Computed values

PBEsol predicts that interstitial Pd in alpha-quartz SiO2 in P3221 (in the lowest form on its migration path) (remark: a rival form or path lies close; not checked against measurements) has an Ω$_{rel}$ at q = 0 of 14.0 Å^3.